Simulation summary

PBEsol0 gives WMoSTe3 (space group P3m1, trigonal) ((0001) plane strained biaxially by -2%) a theoretical band gap Eg of 1.50 eV.
PBE gives CoMnAs2 (space group Pmn21, orthorhombic) (12 GPa) a longest Co bond length in the first coordination shell of 2.832 Å and a volume change of -7.120 %.
PBEsol gives lithiophilite (LiMnPO4) (remark: not the ground state) a formation energy from the elements of -2.17 eV/atom.
PET-OMat-S (machine-learned potential) predicts that IrCu3 (space group C2/m) has a lowest optical phonon frequency at Γ (imaginary shown as negative) of 92.96 cm^-1.
MACE-MPA-0 (machine-learned potential) gives ordered W0.5Mo0.5Si2 (space group C2/m, monoclinic) ((001) plane strained biaxially by +1.5%) a strain energy Es of 10.50 meV/atom and an average in-plane stress (σxx + σyy)/2 (tensile > 0) of 8.128 GPa.
r2SCAN predicts that Ca2LuNi3O7 (space group Pmmm, orthorhombic) has a theoretical band gap on the k-point mesh, which may exceed the true gap (0 if below 0.1 eV) of 0.00 eV.
r2SCAN gives RbFeF4 (space group P4/mmm, tetragonal) ((001) plane strained biaxially by +1%) (remark: doubtful: the result may have an error that comes from the set-up or the analysis) a maximum local spin moment of 3.939 μB.
SCAN gives LaScF6 (space group P2/m, monoclinic) (remark: doubtful) an effective mass of electrons of 4.03 mₑ.